Calculated properties

## MgZr₃Tc₂ (P4/mmm, No. 123)
DFT-r2SCAN results
density: 7.02 g/cm³
energy above competing phases: -6 meV/atom
cohesive energy: 5.51 eV/atom
states at Fermi level: 0.64 per eV per atom

## MnCu3Si8P12 (P1)
HSEsol results
density: 3.25 g/cm³
energy above competing phases: 38 meV/atom

## L12 ScAl₃
r2SCAN+rVV10 results
density: 3.08 g/cm³
energy above competing phases: -86 meV/atom
cohesive energy: 4.35 eV/atom
states at Fermi level: 0.30 per eV per atom
observed: density 3.032 g/cm³ (X-ray density)

## Mn₂FeSi (F4̄3m, No. 216)
DFT-r2SCAN results
density: 7.13 g/cm³
energy above competing phases: 53 meV/atom
cohesive energy: 4.17 eV/atom
states at Fermi level: 0.39 per eV per atom